Calculated properties

Ba$_2$CaTc$_2$N$_6$ (C2/m); DFT (r2SCAN); electron effective mass along [001]: 0.70 m_e; m$_e$* along b: 1.4 m_e; electron effective mass perpendicular to the bc plane: 13 m_e
Na$_3$NbOF$_6$ (P2$_1$2$_1$2$_1$); r²SCAN shifted to the HSE06 gap; refractive index n$_a$ at 589 nm: 1.62; real part of the refractive index for E ∥ b at 589 nm: 1.54; refractive index n in the crystallographic c direction at λ = 589 nm: 1.51
AgTe2Se (R3m); r²SCAN+rVV10; optical absorption per unit volume of a small spherical particle in water between 400 and 700 nm: 7.3 μm²/μm³; optical absorption per unit volume of a small spherical particle in water between 700 and 1350 nm: 1.8 μm²/μm³
NaHSO$_4$·H$_2$O (Cc); DFT (r2SCAN); electron effective mass m*: 0.55 m_e
FePd$_4$Cu (Cmmm); DFT (r2SCAN); interband contribution to ε$_2$ at 0.5 eV: 46; interband contribution to ε$_2$ at 0.75 eV: 37; interband contribution to ε$_2$ at 1 eV: 40; interband contribution to ε$_2$ at 1.25 eV: 41; interband contribution to ε$_2$ at 1.5 eV: 36; interband contribution to ε$_2$ at 2 eV: 22
KLi$_4$Ag$_3$F$_{12}$ (Im$\bar{3}$); DFT (r2SCAN); color coordinate L*: 40; colour parameter a*: 1; yellowness (b*): -6; CIELAB chroma C*: 7
Mg3Ir4Si (I4/mmm); DFT (r2SCAN); formation enthalpy: -0.54 eV atom⁻¹
La2InGe2 (P4/mbm); DFT (r2SCAN); unsigned quadrupole coupling constant (QCC) of In: 178 MHz; max. NQR freq. (In): 29.7 MHz; V$_{zz}$ at the Ge nucleus: -11.5 ×10²¹ V/m²; germanium electric field gradient (EFG) asymmetry parameter: 0.10; unsigned quadrupole coupling constant (QCC) of Ge: 54.5 MHz; max. NQR freq. (Ge): 9.08 MHz
C$_{11}$H$_{11}$ClN$_2$O (P2$_1$); r²SCAN+rVV10; formation enthalpy: -0.14 eV atom⁻¹
Fe$_{10}$Si (C2/m); DFT (r2SCAN) (remark: metallic, and in good metals electrons carry most of the heat); Pugh's ductility index (B/G): 2.27; v$_l$: 6.15 km s⁻¹; shear sound velocity: 3.24 km s⁻¹; Debye sound velocity v$_D$: 3.62 km s⁻¹; characteristic Debye temperature Θ: 477 K; minimum lattice contribution to the thermal conductivity: 1.4 W/m-K
La$_2$Co$_3$As$_4$ (P$\bar{4}$m2); DFT (r2SCAN); La 5d orbital occupancy per atom: 2.2; La 4f orbital occupancy per atom: 0.2; centroid of the occupied La 4f PDOS (E$_F$ = 0): -1.82 eV; Co 3d orbital occupancy per atom: 7.9; centroid of the occupied Co 3d PDOS (E$_F$ = 0): -1.89 eV; As 4s orbital occupancy per atom: 1.6
Sr$_2$SbCl (I4$_1$/amd); r²SCAN+rVV10; avg. Bader charge (Sr): 1.46 e; avg. Bader charge (Sb): -2.00 e; avg. Bader charge (Cl): -0.92 e